## CrB [Cmcm], (100) surface, 4.3 Å film
HSE06 results
remark: doubtful: it includes the strain energy of another functional's geometry
surface energy γ: 4.67 J/m2

## BaAg₂SnS₂Se₂ [C2], (100) facet, 4.1 Å thick layer
r2SCAN results
surface energy γ: 0.33 J/m2

## NiCu₂Sn₄ [R3̄m], (101̄1) facet, 10.8 Å thick layer
PET-OMat-S (machine-learned potential) results
surface energy γ: 0.62 J/m2

## Pb3Sn2SeTe4 [I4/mmm], (110) surface, 9.5 Å film
MACE-MPA-0 (machine-learned potential) results
surface energy γ: 0.19 J/m2